Formula  Symmetry  System  Method  Remark  Net spin moment of the cell [μB]  Largest spin moment on one atom [μB]
TiSiC₂  P3m1, #156  neutral Ti vacancy (VTi) (site 1 of 3), 36-atom simulation cell  PBEsol  doubtful: the moment doesn't fit the electron count, so bands are partly filled on this k-mesh  0.547  0.044
ordered Mg₀.₅Zn₀.₅O  P4̄m2, #115  neutral Mg vacancy (VMg), 32-atom simulation cell  PBE  -  2  0.190
KLiTe  P4/nmm, #129  Co incorporated on the Li sublattice (CoLi), doped with 25% cobalt and biaxially strained by +1.5% in the (001) plane  mBJ  -  2  1.932
ordered Ge₁.₅Si₁.₅N₄  Pm, #6  C incorporated on the N sublattice (CN) (site 1 of 8), x_C = 12.5%  SCAN  doubtful  0.111  0.059
HfGe₂N₄  R3m, #160  neutral Hf vacancy (VHf) (4-fold site), 28-atom simulation cell  WC  doubtful: the moment doesn't fit the electron count, so bands are partly filled on this k-mesh  2.376  0.606
ordered GaSe₀.₈₇₅S₀.₁₂₅  P3m1, #156  neutral Ga vacancy (VGa) (site 5 of 8), 48-atom simulation cell  PBE+D3(BJ)  doubtful  0.109  0.005
InGa4AlP6  P1  neutral Ga-on-P antisite (site 2 of 6), 24-atom cell  PW91  -  0.001  0.000
Mg₂VBr₆  P3̄1m, #162  Se incorporated on the Br sublattice (Se_Br), x_Se = 5.56%  PBE  -  8  2.764
wurtzite zinc selenide  P6₃mc, #186  Sb incorporated on the Se sublattice (SbSe), biaxial ε∥ = +2% on (0001), doping level 1/18  PBEsol  doubtful  0.245  0.047
molybdenum disulfide  -  Ta incorporated on the Mo sublattice (TaMo) in a sheet, 1 of 12 replaced  PBE  doubtful  0.472  0.036
double perovskite Ba2ScNbO6  Fm-3m  Sr substituting for Sc, 1 in 4  r²SCAN  -  1  0.178
HfSSe  P3m1, #156  Cl incorporated on the Se sublattice (ClSe) (site 1 of 4), x_Cl = 25%  LDA  doubtful  0.001  0.000
In2Al3N5  R-3m  Ti substituting for In, 1 in 8  PBE  -  1.002  0.823
α-chromia  -  neutral Cu interstitial defect (Cuᵢ), 40-atom simulation cell  PBEsol  doubtful  0.003  2.108
iron selenide  P4/nmm, #129  Sb incorporated on the Se sublattice (SbSe), x_Sb = 25%  HSEsol  doubtful: the cells may be in different spin or electronic states, so their differences needn't come from the stated change  9.91  2.650
GaNbS₂Se₂  Pm, #6  neutral Ga vacancy (VGa), 24-atom simulation cell  RPBE  -  0.994  0.139
scheelite-type CaZnF₄  -  neutral Ca vacancy (VCa), 24-atom simulation cell  PBEsol  -  2  0.206
tin diselenide  -  Bi incorporated on the Sn sublattice (BiSn) in a sheet, x_Bi = 14.3%  r²SCAN  -  1  0.086
nickel oxide  R3̄m, #166  Sb incorporated on the Ni sublattice (SbNi), 1 of 14 replaced  r²SCAN  doubtful: the moment doesn't fit the electron count, so bands are partly filled on this k-mesh  2.078  1.565
thallium arsenic selenide  R3m, #160  neutral As-on-Se antisite defect (AsSe), 28-atom simulation cell  r²SCAN  -  0.999  0.271
3C-gallium phosphide  -  Mg incorporated on the Ga sublattice (MgGa), x_Mg = 25%  rSCAN  doubtful  0.312  0.038
IrCo₂Ni₃Al₆  I4/mmm, #139  neutral Al-on-Ni antisite defect (AlNi) (14-fold site), 24-atom simulation cell  RPBE  doubtful  2.24  0.495
Na4SeSO8  F222  neutral Na vacancy (site 2 of 2), 28-atom cell  PBEsol  -  1  0.109
SnMoS₄  P6̄m2, #187  In incorporated on the Sn sublattice (InSn), x_In = 25%  PBE+D3(BJ)  doubtful  0.170  0.015
BN  -  neutral N vacancy in a sheet, 32-atom cell  RPBE  -  1  0.099
LaTaO4  Cmc21  neutral La vacancy, 24-atom cell  LDA  -  1  0.356
ordered Ga₀.₅Al₀.₅N  P3m1, #156  neutral N vacancy (VN) (next to 1 Al and 3 Ga), 32-atom simulation cell  PBEsol+D3(BJ)  doubtful  0.123  0.013
In3GaSe4  P3m1  Ge substituting for In (site 2 of 3), 8.33% Ge  PBEsol  doubtful: the moment doesn't fit the electron count, so bands are partly filled on this k-mesh  0.556  0.075
MnNiCl₄  -  In incorporated on the Mn sublattice (InMn) in a sheet, x_In = 25%  PBEsol  -  22  4.279
GeSi2N4  Pm  neutral Si vacancy (site 2 of 4), 28-atom cell  MS2  -  4  0.722
LaYGeO5  Pc  As substituting for O (site 4 of 10), 1 in 20  r²SCAN  -  1  0.260
zincblende gallium nitride  F4̄3m, #216  neutral Ga vacancy (VGa), 32-atom simulation cell  r2SCAN+D4  -  3  0.503